Task: estimate the DFT (LDA) result for a freestanding sheet of monoclinic Fe1 P1 S3 in C2/m (2 layers).
Answer: highest spin moment of any atom 3.082 μ_B

Q: What does DFT (PBE) give for a sheet of Pt4SeS7 (remark: doubtful)?
A: The electron affinity χ is 4.7 eV.

Q: What does PET-OMat-S (machine-learned potential) give for the (010) surface of TaNbAl6 in C2/m (9.6 Å film)?
A: The surface energy is 1.9 J/m^2.

Task: estimate the PET-OMat-S (machine-learned potential) result for trigonal ordered Cd0.5Hg0.5Se(11-20) surface in P3m1 (8.7 Å film).
Answer: surface energy 0.2 J/m^2